DFT results

At the r²SCAN level, Mo2Mn3Ge3 (P63/mcm) shows a shear modulus of 61 GPa and a Young's modulus of 160 GPa.
At the r²SCAN+rVV10 level, ScZrAsTe (R3m) shows a shear modulus of 61 GPa and a Young's modulus of 151 GPa.